{"formula": "Cd3Zn2SeTe4", "sg": "I-4m2", "case": "(100) surface, 8.8 Å film", "xc": "DFT-LDA", "remark": "doubtful: it includes the strain energy of another functional's geometry", "specific surface energy [J/m^2]": 0.38}